Computed values

We ran LDA+U on a sheet of Br4 Co1 Ni1 (in-plane ε$_{xx}$ = ε$_{yy}$ = +1.5%) and found that its EA is 5.0 eV. When Al1 As3 Ga2 in Imm2 ((001) biaxial strain, ε = -2%) is calculated with GFN1-xTB (tight binding), the min. optical phonon freq. at Γ (imag. as negative) is 56.67 cm⁻¹. When Cr5Te8 in P-3m1 (at 1 GPa) is calculated with DFT-PBE, the atomic volume is 25 A^3/atom. When a sheet of Nb1 O2 (uniaxial Δa/a$_0$ = +0.8%, with a the shortest lattice vector) is calculated with rev-vdW-DF2 (remark: doubtful: the cells may differ in a second way, such as a distortion that only some of them made, so their differences needn't come from the stated change), the workfunction is 7.7 eV.